Calculated properties

At the HSE level, the N(O)–F(O) pair in α-Al2O3 (R-3c) (ground-state structure at each charge state q) (remark: its two charges lie on unlike sites or axes; not checked against measurements) shows a (+/0) defect level above the top of the valence band of 2.36 eV, a pressure coefficient of the (+1/0) transition level relative to the valence band maximum of 0 meV/GPa and a d[EC − ε(+1/0)]/dP of 52 meV/GPa.

At the r2SCAN with HSE06 band edges level, Ga(Dy) in bixbyite Dy2O3 (lattice site of multiplicity 8 and Wyckoff letter a, bonded to 6 O, bond lengths averaging 2.28 Å) (remark: such peaks were too low in GaN) shows a PL peak position for radiative hole capture by the -2 charge state of 2.82 eV.

At the harmonic transition-state theory on r2SCAN+rVV10//rev-vdW-DF2 level, SiIOH* → OH* + SiI* on the Si-terminated (10-11) surface of hexagonal MoSi2 (remark: the same calculation in rev-vdW-DF2 missed its lab check on barriers) shows a base-10 logarithm of the forward reaction rate constant in s⁻¹ at 200 °C of 10.7, a base-10 logarithm of the forward reaction rate constant in s⁻¹ at 300 °C of 11.1, a base-10 logarithm of the forward reaction rate constant in s⁻¹ at 400 °C of 11.4 and a log10 of the reverse rate coefficient in s⁻¹ per surface site at 300 °C, for unit coverages of the reacting species of 7.6.

According to ωB97M-V/C-PCM//B3LYP-D4, Ge-H oxidation of the Ge model cluster GeH(GeH3)2-H by HO2⁻(aq) (single-step oxidation in 1 M etchant, 6 extra water molecules treated explicitly) (remark: this method missed its lab check) has a free energy of the pre-reaction complex with respect to the isolated reactants at 25 °C of 35.5 kJ mol⁻¹ and a free energy of the product complex with respect to the isolated reactants at 25 °C of -330.7 kJ mol⁻¹.

At the LAK on r2SCAN geometries level, a Zn atom (bonded to 4 O; 2.39 Å from the defect) at an O vacancy holding one H (charge +1; as H on metal; the missing O was bonded to 3 Ga; nearest metals Ga at 1.9 Å, Ga at 2.3 Å, Ga at 2.3 Å, Zn at 2.5 Å and Ga at 3.4 Å) in amorphous phase of In-Ga-Zn-O with 1:2:1 cation stoichiometry (remark: such values missed their lab check; a learned potential made the glass) shows a ⁶⁷Zn C_Q of 38.5 MHz.

At the transition-state theory on HSE06-D3(BJ)//r2SCAN+rVV10 level, WCl5 adsorbed on a full inhibitor layer of acetylacetone (enol) (bound by Hacac + NH2* → C5H7O2* + NH3; 3.4 per nm²) on amorphous Si3N4 with 4.3 NH2 and 4.3 NH per nm² (1.16 nm² cell, gas at 10 Pa) (remark: not checked against measurements; one patch of a glass that a learned potential made; the slab has a lower form; with estimated vibrations) shows a log10 θ_mol,eq (fractional, non-reactive) at 400 °C of -2.5.

At the DFT-LDA level, Mg-doped wurtzite ZnO with Mg on 25% of cation sites, confined to alternate (0001) planes (zero stress, Zn36Mg12O48 supercell, lowest-energy unconstrained polarization switching path found for 48 formula units) (remark: not checked against measurements) shows an activation barrier for ferroelectric switching of 60.8 meV per formula unit.

According to transition-state theory on r2SCAN-D4//PBE0-D3(BJ), the gas-phase reaction GeMe3(NHiPr) → GeHMe3 + HN=CMe2 (remark: not checked against measurements) has a log10 k∞ (s⁻¹) at 200 °C of -17.8, a log10 k∞ (s⁻¹) at 300 °C of -12.4 and a log10 k∞ (s⁻¹) at 400 °C of -8.6.

At the rev-vdW-DF2 level, a 5-layer stack of WS2 in AbA CaC AbA CaC AbA stacking (sites lettered from the bottom, anions in capitals) (remark: not checked against measurements) shows a lattice constant a (taken from the isolated layer and kept fixed) of 3.170 Å, an Eb per interface of 22.54 meV/Å², a change in electrostatic potential from the bottom vacuum to the top vacuum of 0.0 mV and an out-of-plane dipole moment per unit area P_2D (positive upward) of 0.000 pC/m.

At the ωB97M(2)//PBE0-D3(BJ) level, the gas-phase reaction PH2(NEtMe) → PH + HNEtMe (remark: not checked against measurements; the products need a change of spin) shows a single-step enthalpy barrier at 298 K of 214.7 kJ mol⁻¹.

At the r2SCAN+rVV10 on rev-vdW-DF2 geometries level, an ordered monolayer of the thiol C10H5F17S (R-SH → RS* + H*, R = 1H,1H,2H,2H-perfluorodecyl, H* on a surface anion) on bare monoclinic WO3(001) substrate (grafting density 3.69 molecules/nm², 2 per simulation cell) (remark: this kind of calculation missed its lab check; such changes were mostly too negative; protons moved, so the layer isn't quite the equation's product) shows a change in work function after coating, taken as the vacuum-level step with band bending neglected of -0.47 eV.

At the transition-state theory on rev-vdW-DF2//r2SCAN+rVV10 level, the reaction WCl5 → WCl3* + Cl* + Cl* (in which further bonds part too) on bare Ru(0001) (1.01 nm² cell, gas at 10 Pa) (remark: this method missed its lab check on sticking probabilities) shows an Arrhenius activation energy for reaction from the adsorbed state (250 °C) of 0.17 eV, a log10 k_fwd (k_fwd in s⁻¹, adsorbed reactant) at 250 °C of 11.1 and a log10 of the reaction probability per surface collision at 250 °C of 0.0.